First-principles data

At the optB88-vdW//rev-vdW-DF2 level, C-N bond scission in adsorbed CN to give C* + N* on Co/Si-terminated CoSi2(110) (remark: not checked against measurements) shows a reaction energy (each species adsorbed separately) of 0.24 eV.
According to optB88-vdW//rev-vdW-DF2, Hf(CH3)2* → Hf(CH3)* + CH3* on Hf/N-terminated HfN(100) (remark: this method puts whole depositions too far uphill) has a reaction energy (each species adsorbed separately) of 0.82 eV.
According to HSE06-D3(BJ)//r2SCAN+rVV10, the reaction GaCl3(g) → GaCl2* + Cl* (dissociative adsorption; GaCl2 goes to the As atom and Cl to the Al atom) at two bonded surface atoms (bare Al and bare As) on clean AlAs(110) (1.36 nm² cell) (remark: not checked against measurements; other bonds change too) has a reaction energy (from the separated reactants to the product) of -2.49 eV.
According to RPBE//rev-vdW-DF2, the surface reaction SiF3(a) → SiF2(a) + F(a) on the Si termination of HfSi(210) (unit cell axes b < c < a) (remark: not checked against measurements) has a reaction energy (each species adsorbed separately) of -0.10 eV.
According to RPBE//r2SCAN+rVV10, the reaction Ga(CH3)2* → GaCH3* + CH3* (decomposition of an adsorbed fragment; the group's CH3 moves to a surface Al atom that is three or more bonds from its site, and its Ga atom bonds to a surface N atom that is two bonds from its site) at two bonded surface atoms (Al-H and N-Ga(CH3)2) on otherwise clean AlN(10-10) surface (surface supercell of 1.23 nm²) (remark: not checked against measurements) has a reaction energy of 0.02 eV and a reaction energy (to the product, at the best site found) of -0.12 eV.
According to rev-vdW-DF2, NH2* + O* → NH* + OH* on Si/Ti-terminated C54-type TiSi2(131) (a < b < c setting) (remark: not checked against measurements) has a reaction energy (each species adsorbed separately) of 0.23 eV.
At the r2SCAN+rVV10 level, the reaction C(CH3)3* → H* + CH2C(CH3)2(g) (β-hydride elimination; the group's β H atom goes to the As atom that bore the alkyl) at two atoms of one trimer (As-C(CH3)3 and bare As) on otherwise clean GaAs(111)B-2×2 (surface supercell of 1.66 nm²) (remark: not checked against measurements; other bonds change too; the initial surface has a lower form) shows a reaction energy (to the separated products) of 1.02 eV and a reaction energy (to the adsorbed products, before desorption) of 0.69 eV.
At the HSE06-D3(BJ)//r2SCAN+rVV10 level, the etch step *GaCl2 + Cl2(g) → *GaCl2-Cl + Cl (on 1 P), where Cl is shared with Ga (Cl2 splitting its Cl-Cl bond; once the site has reacted with 2 Cl2) on clean GaP(110) surface (in-plane cell area of 1.25 nm²) (remark: not checked against measurements) shows a reaction energy (from the separated reactants to the product) of -3.09 eV.
At the RPBE//rev-vdW-DF2 level, the bond scission of adsorbed CHCHCHCHC that gives CHCHCH* and CHC* on the Si-terminated (110) surface of Mo5Si3 (remark: not checked against measurements) shows a reaction energy (each species adsorbed separately) of 0.43 eV.
At the RPBE//rev-vdW-DF2 level, CCCC(CF3)O* → CCCC(CF2)O* + F* on Al/Cu-terminated θ-CuAl2(101) (remark: not checked against measurements; the surface itself rearranges) shows a reaction energy (each species adsorbed separately) of -1.10 eV.
At the RPBE//rev-vdW-DF2 level, the elementary step CH2CHCH(CH2)O* + * → CH2CHCHCH2* + O* on Ir(100) (remark: not checked against measurements) shows a reaction energy (each species adsorbed separately) of -0.67 eV.
At the ωB97M-V//r2SCAN+rVV10 level, the ligand transfer F* + TiCl4 → Cl* + TiFCl3, which hands Cl to a top Al atom (originally bonded to 2 O and 2 F; already with 2 Cl in place of as many F) on fluorinated (0001)-oriented alpha-phase Al2O3, fluorine areal density 10.2×10¹⁴ cm⁻² (cell area 1.37 nm²) (remark: not checked against measurements; the ligand ends on another atom; the starting surface has a lower form) shows a reaction energy (from the separated reactants to the separated products) of -0.07 eV.
According to rev-vdW-DF2//r2SCAN+rVV10, the etch step *RuCl + *Cl → RuCl2(g) (the Ru is an adatom, and takes Cl from the terrace) on RuAl(110) with a terrace Cl coverage of 1.0 nm⁻² (cell area 1.00 nm²) (remark: not checked against measurements; its electronic state is in doubt; r2SCAN+rVV10's magnetism here may be an artefact; the open-shell product is less sure) has a reaction energy (to the separated products) of 5.15 eV and a desorption energy of the gaseous product of 4.85 eV.
According to r2SCAN on r2SCAN+rVV10 geometries, the reaction La-O + NH3 → La-NH2 + H-O of one molecule with one La-O bond in vitreous La2Si2O7 (3-bond average, typical sites) (remark: the same calculation in r2SCAN+rVV10 missed its lab check on reaction energies; a learned potential made the glass; the search is unsure in glasses with a metal; at some sites the attacked bond doesn't fully break; at some sites it includes a lasting rearrangement of the glass) has a reaction energy (from the free gas and the empty glass, negative if favourable) of 1.42 eV.
At the HSE06-D3(BJ)//r2SCAN+rVV10 with a ωB97M-V cluster correction level, the reaction F* + H* → HF(g) (recombinative desorption) at facing atoms of two dimer rows (Ge-F and Sn-H) on otherwise H-terminated Ge(001)-(2×1) (surface supercell of 2.56 nm²) (remark: not checked against measurements; a state with two lone dangling bonds may have a lower, spin-polarized form) shows a reaction energy (to the adsorbed products, before desorption) of 1.48 eV.
At the rev-vdW-DF2//r2SCAN+rVV10 level, the reaction In(CH3)2* → InCH3* + CH3* (decomposition of an adsorbed fragment; the group's CH3 moves to a surface In atom that is bonded to its site, and its In atom bonds to a surface In atom that is bonded to its site) at two bonded surface atoms (In-CH3 and P-In(CH3)2) on otherwise clean InP(110) surface (surface supercell of 1.47 nm²) (remark: not checked against measurements; the surface rearranged as it relaxed) shows a reaction energy of 0.04 eV.